When the reaction [C2H3O2]* + Mo(NMe2)4 → NMe2* + [C2H3O2]Mo(NMe2)3 (Mo(NMe2)4 = tetrakis(dimethylamido)molybdenum) at a full inhibitor layer of acetic acid (bound by AcOH + OH* → C2H3O2* + H2O; 3.4 per nm²), less one molecule per cell, on amorphous SiO2 with 4.1×10¹⁴ OH/cm² (supercell area of 1.45 nm²) is calculated with optB88-vdW//r2SCAN+rVV10 (remark: not checked against measurements; one patch of a glass that a learned potential made; the slab has a lower form), the reaction energy (from the separated reactants to the adsorbed products) is -1.07 eV and the reaction energy (from the separated reactants to the separated products) is -0.15 eV.